Mg3RhPt2In3 intermetallic (P-62m) was studied in r2SCAN meta-GGA, where its mean Bader atomic volume of magnesium equals 6.2 Å³, its mean Bader atomic volume of rhodium equals 23.9 Å³, its mean Bader atomic volume of platinum equals 30.9 Å³ and its mean Bader atomic volume of indium equals 21.0 Å³.
Within r2SCAN meta-GGA, Na2HP3O9 (P-1) is found to have a mean Bader atomic volume of sodium of 8.2 Å³, a mean Bader atomic volume of hydrogen of 1.2 Å³, a mean Bader atomic volume of phosphorus of 2.9 Å³ and a mean Bader atomic volume of oxygen of 16.8 Å³.
SrMg5Sn3 intermetallic (Cmcm) was studied in r2SCAN meta-GGA, where its mean Bader atomic volume of strontium equals 24.1 Å³, its mean Bader atomic volume of magnesium equals 8.2 Å³ and its mean Bader atomic volume of tin equals 59.8 Å³.
ZrInCuTe2Se (Cmcm) was studied in r2SCAN+rVV10, where its mean Bader atomic volume of copper equals 14.3 Å³, its mean Bader atomic volume of indium equals 25.4 Å³, its mean Bader atomic volume of zirconium equals 14.6 Å³, its mean Bader atomic volume of tellurium equals 35.2 Å³ and its mean Bader atomic volume of selenium equals 26.6 Å³.
CoYSiN (P4/nmm) was studied in r2SCAN meta-GGA, where its mean Bader atomic volume of yttrium equals 13.6 Å³, its mean Bader atomic volume of cobalt equals 13.8 Å³, its mean Bader atomic volume of silicon equals 10.4 Å³ and its mean Bader atomic volume of nitrogen equals 16.1 Å³.
Fr2PuO4 (I4/mmm) was studied in r2SCAN+U, where its mean Bader atomic volume of francium equals 38.2 Å³, its mean Bader atomic volume of plutonium equals 13.9 Å³ and its mean Bader atomic volume of oxygen equals 15.0 Å³.
Ti2NiCu intermetallic (P4/mmm) was studied in r2SCAN meta-GGA, where its mean Bader atomic volume of titanium equals 10.6 Å³, its mean Bader atomic volume of nickel equals 17.0 Å³ and its mean Bader atomic volume of copper equals 17.1 Å³.
lanthanum yttrium zinc sulfide (La2YZnS5) (Cmc2_1) was studied in r2SCAN meta-GGA, where its mean Bader atomic volume of lanthanum equals 21.4 Å³, its mean Bader atomic volume of yttrium equals 14.3 Å³, its mean Bader atomic volume of zinc equals 12.3 Å³ and its mean Bader atomic volume of sulfur equals 26.7 Å³.
Within r2SCAN meta-GGA, Pt2Sn intermetallic (Pnma) is found to have a mean Bader atomic volume of platinum of 18.9 Å³ and a mean Bader atomic volume of tin of 14.6 Å³.
Within r2SCAN meta-GGA, Bi11O16(PO4) (P1) is found to have a mean Bader atomic volume of bismuth of 20.6 Å³, a mean Bader atomic volume of phosphorus of 2.9 Å³ and a mean Bader atomic volume of oxygen of 15.2 Å³.
Within r2SCAN meta-GGA, silver gold antimonide (AgAu4Sb) (Cmmm) is found to have a mean Bader atomic volume of silver of 16.2 Å³, a mean Bader atomic volume of gold of 19.5 Å³ and a mean Bader atomic volume of antimony of 18.9 Å³.
actinium nickel oxide (Ac2NiO4) (I4/mmm) was studied in r2SCAN+U, where its mean Bader atomic volume of nickel equals 8.2 Å³, its mean Bader atomic volume of actinium equals 20.8 Å³ and its mean Bader atomic volume of oxygen equals 13.1 Å³.
Sr2Ag5Zn2 (P4/mmm) was studied in r2SCAN meta-GGA, where its mean Bader atomic volume of strontium equals 18.8 Å³, its mean Bader atomic volume of silver equals 24.5 Å³ and its mean Bader atomic volume of zinc equals 19.2 Å³.
lithium aluminum telluride (LiAlTe2) (I-42d) was studied in r2SCAN+rVV10, where its mean Bader atomic volume of lithium equals 4.0 Å³, its mean Bader atomic volume of aluminum equals 8.3 Å³ and its mean Bader atomic volume of tellurium equals 53.1 Å³.
sodium manganese fluoride (Na3MnF7) (Cm) was studied in r2SCAN+U, where its mean Bader atomic volume of sodium equals 8.7 Å³, its mean Bader atomic volume of manganese equals 6.2 Å³ and its mean Bader atomic volume of fluorine equals 15.6 Å³.
Within r2SCAN+rVV10, C5H5BrCuN3O2 (P2_1/c) is found to have a mean Bader atomic volume of copper of 13.2 Å³, a mean Bader atomic volume of carbon of 9.0 Å³, a mean Bader atomic volume of oxygen of 17.3 Å³, a mean Bader atomic volume of nitrogen of 12.2 Å³, a mean Bader atomic volume of hydrogen of 4.8 Å³ and a mean Bader atomic volume of bromine of 32.8 Å³.
Within r2SCAN meta-GGA, Na2Cu2HfSe4 (C2/m) is found to have a mean Bader atomic volume of sodium of 9.8 Å³, a mean Bader atomic volume of copper of 13.5 Å³, a mean Bader atomic volume of hafnium of 13.3 Å³ and a mean Bader atomic volume of selenium of 31.8 Å³.
mercury gold selenide (HgAu2Se2) (C2/m) was studied in r2SCAN+rVV10, where its mean Bader atomic volume of mercury equals 24.4 Å³, its mean Bader atomic volume of gold equals 27.6 Å³ and its mean Bader atomic volume of selenium equals 24.8 Å³.
Within r2SCAN+rVV10, strontium neptunium selenide (Sr2NpSe4) (Pbam) is found to have a mean Bader atomic volume of strontium of 19.8 Å³, a mean Bader atomic volume of neptunium of 20.6 Å³ and a mean Bader atomic volume of selenium of 37.0 Å³.
Within r2SCAN meta-GGA, scandium palladium germanide (Sc3Pd4Ge4) (Immm) is found to have a mean Bader atomic volume of scandium of 11.6 Å³, a mean Bader atomic volume of palladium of 19.2 Å³ and a mean Bader atomic volume of germanium of 19.2 Å³.
strontium palladium oxide (Sr3Pd2O5) (Immm) was studied in r2SCAN meta-GGA, where its mean Bader atomic volume of strontium equals 16.1 Å³, its mean Bader atomic volume of palladium equals 16.4 Å³ and its mean Bader atomic volume of oxygen equals 13.2 Å³.
RhPd2Pt9 intermetallic (P4/mmm) was studied in r2SCAN meta-GGA, where its mean Bader atomic volume of rhodium equals 13.3 Å³, its mean Bader atomic volume of palladium equals 13.5 Å³ and its mean Bader atomic volume of platinum equals 15.7 Å³.
Within r2SCAN+rVV10, RbEuBi (P4/nmm) is found to have a mean Bader atomic volume of rubidium of 35.8 Å³, a mean Bader atomic volume of europium of 26.8 Å³ and a mean Bader atomic volume of bismuth of 70.6 Å³.
Within r2SCAN meta-GGA, hafnium tantalum zinc carbide (Hf4Ta2Zn3C3) (C2/c) is found to have a mean Bader atomic volume of hafnium of 13.9 Å³, a mean Bader atomic volume of tantalum of 14.5 Å³, a mean Bader atomic volume of zinc of 20.9 Å³ and a mean Bader atomic volume of carbon of 12.8 Å³.
Fe2ZnAl3 (P4/mmm) was studied in r2SCAN meta-GGA, where its mean Bader atomic volume of iron equals 19.0 Å³, its mean Bader atomic volume of zinc equals 17.2 Å³ and its mean Bader atomic volume of aluminum equals 7.2 Å³.
Within r2SCAN+rVV10, PtP2S6 (R3) is found to have a mean Bader atomic volume of platinum of 16.2 Å³, a mean Bader atomic volume of phosphorus of 11.1 Å³ and a mean Bader atomic volume of sulfur of 24.6 Å³.
strontium nickel antimonide (SrNi5Sb2) (Immm) was studied in r2SCAN meta-GGA, where its mean Bader atomic volume of strontium equals 17.4 Å³, its mean Bader atomic volume of nickel equals 14.2 Å³ and its mean Bader atomic volume of antimony equals 22.4 Å³.
Cu3AsSe2S2 (Fmm2) was studied in r2SCAN meta-GGA, where its mean Bader atomic volume of copper equals 14.1 Å³, its mean Bader atomic volume of arsenic equals 17.9 Å³, its mean Bader atomic volume of selenium equals 26.1 Å³ and its mean Bader atomic volume of sulfur equals 22.7 Å³.
molybdenum telluride (MoTe2) (P6_3mc) was studied in r2SCAN+rVV10, where its mean Bader atomic volume of molybdenum equals 16.1 Å³ and its mean Bader atomic volume of tellurium equals 31.0 Å³.
LaZn2 intermetallic (P6/mmm) was studied in r2SCAN meta-GGA, where its mean Bader atomic volume of lanthanum equals 23.9 Å³ and its mean Bader atomic volume of zinc equals 22.3 Å³.
titanium niobium telluride (TiNb2Te6) (C2/m) was studied in r2SCAN+rVV10, where its mean Bader atomic volume of titanium equals 10.9 Å³, its mean Bader atomic volume of niobium equals 15.6 Å³ and its mean Bader atomic volume of tellurium equals 33.9 Å³.
strontium gallium silicide (SrGa2Si2) (I4/mmm) was studied in r2SCAN meta-GGA, where its mean Bader atomic volume of strontium equals 18.7 Å³, its mean Bader atomic volume of gallium equals 19.6 Å³ and its mean Bader atomic volume of silicon equals 22.0 Å³.